Simulation summary

We ran r2SCAN on the (110) surface of Fr2Te3 (Cmc21, No. 36) (t_film = 20.8 Å) and found that its E_vac − E_CBM is 3.10 eV.

We ran r2SCAN on the (110) surface of SnSiGe2 (Imm2) (3.9 Å film, hydrogen-capped) and found that its E_vac − E_CBM is 2.69 eV.

We ran HSE06 on the (100) surface of K4H3F (I4/mmm, No. 139) (t_film = 13.7 Å) and found that its E_vac − E_CBM is 0.62 eV.

When the (010) surface of Sc2Se3 (P21/m, No. 11) (t_film = 13.3 Å) is calculated with LDA, the E_vac − E_CBM is 4.71 eV.

When a 2D form of Sn3TeSe8 (R-3m, No. 166) (2-layer stack) is calculated with PBEsol+D3, the E_vac − E_CBM is 5.27 eV.

When the (100) surface of Pb3Sn2SeTe4 (I4/mmm, No. 139) (t_film = 8.9 Å) is calculated with HSE06, the E_vac − E_CBM is 3.80 eV.

We ran LDA on the (11-20) surface of MgCuAs (P3m1, No. 156) (t_film = 6.2 Å) and found that its E_vac − E_CBM is 4.78 eV.

When the (001) surface of LiO2 (Pbca, No. 61) (t_film = 11.0 Å) is calculated with LDA, the E_vac − E_CBM is 4.76 eV.

When the (001) surface of CrAsSe (P213, No. 198) (t_film = 9.0 Å) is calculated with r2SCAN, the E_vac − E_CBM is 4.84 eV.

We ran r2SCAN on a 2D form of CoAsO4 (C2/m, No. 12) (2-layer stack) and found that its E_vac − E_CBM is 5.84 eV.

When the (010) surface of In2SnMoO8 (Cmmm, No. 65) (t_film = 10.4 Å) is calculated with PBEsol, the E_vac − E_CBM is 6.01 eV.

When the (110) surface of ordered Cd0.5Zn0.5Te (Pmc21, No. 26) (t_film = 7.7 Å) is calculated with PBEsol+D3(BJ), the E_vac − E_CBM is 3.82 eV.

We ran MGGAC on the (100) surface of ordered In0.2Al0.8Sb (I-4m2, No. 119) (t_film = 8.8 Å) and found that its E_vac − E_CBM is 4.12 eV.

We ran r2SCAN+D3(BJ) on the (10-10) surface of HgZnO2 (R-3m) (5.5 Å film) and found that its E_vac − E_CBM is 4.96 eV.

When a (001)-cut slab of TlCO2H (≈9 Å thick, O → S substitution at the outermost O sites) is calculated with HISS, the E_vac − E_CBM is 3.37 eV.

We ran HSE06 on the (100) surface of Mg5Se4Te (I-4m2) (8.6 Å film) and found that its E_vac − E_CBM is 3.14 eV.

When the (101) surface of BaCaPb (P4/nmm, No. 129) (t_film = 4.4 Å) is calculated with TASK, the E_vac − E_CBM is 0.82 eV.

When a (100)-cut slab of BaMgAsF (≈11-Å-thick layer, indices in the ordered crystal's lattice basis) is calculated with r2SCAN, the E_vac − E_CBM is 2.22 eV.

We ran HSE06 on the (100) surface of Cs2AuMnBr6 (I4/mmm, No. 139) (t_film = 7.7 Å) and found that its E_vac − E_CBM is 5.24 eV.

We ran PBEsol+D3(BJ) on the (110) surface of InGaAlP3 (Cmc21, No. 36) (t_film = 7.7 Å) and found that its E_vac − E_CBM is 3.66 eV.

When the (100) surface of GaO (Immm) (9.8 Å film) is calculated with r2SCAN+rVV10, the E_vac − E_CBM is 3.63 eV.

When the (001) surface of pyrite-type SiN2 (t_film = 11.1 Å) is calculated with WC, the E_vac − E_CBM is 2.57 eV.

When the (100) surface of ordered ZnSe0.4Te0.6 (Imm2, No. 44) (t_film = 6.3 Å) is calculated with PBEsol, the E_vac − E_CBM is 3.75 eV.

We ran mBEEF on a 2D form of SnSSe (C2/c, No. 15) (3-layer stack) and found that its E_vac − E_CBM is 5.30 eV.

When the (100) surface of YPdAs (Pnma, No. 62) (t_film = 3.5 Å) is calculated with HISS+SOC, the E_vac − E_CBM is 2.08 eV.

When a neutral Se vacancy in a sheet of SiSbSe3 (30-atom cell) is calculated with HSE06, the E_vac − E_CBM is 4.36 eV.

When the (100) surface of InGaAl2O6 (C2/c) (8.0 Å film) is calculated with HSE06, the E_vac − E_CBM is 4.61 eV.

When a 2D form of RhClI2 is calculated with PBEsol, the E_vac − E_CBM is 4.43 eV.

When the (110) surface of K2Li2SnTe4 (Fmm2) (4.3 Å film) is calculated with LDA, the E_vac − E_CBM is 3.88 eV.

When a 2D form of LaTlI (P-3m1, No. 164) (2-layer stack) is calculated with HSE06+D3, the E_vac − E_CBM is 3.53 eV.

We ran HISS on the (11-20) surface of CaO (P63/mmc, No. 194) (t_film = 9.9 Å) and found that its E_vac − E_CBM is 0.99 eV. In the lab, CaO (Fm-3m) shows an electron affinity of 0.8 eV (approximate).

When Se substituting for Cl in a sheet of Li2HfCl6 (1 in 24) is calculated with HSE06, the E_vac − E_CBM is 5.74 eV.